First-principles data

atomic oxygen on the bare Cu(111) surface, areal density of adsorbates: 1.14 nm⁻² / rev-vdW-DF2 / shortest O-Cu bond length between adsorbate and surface: 1.89 Å
O2 on the bare Cu2O(111) surface, intact molecule, surface coverage 0.81 nm^-2 / r2SCAN+rVV10 / shortest O-Cu bond length between adsorbate and surface: 1.89 Å / maximum change in O–O bond length upon adsorption: 0.133 Å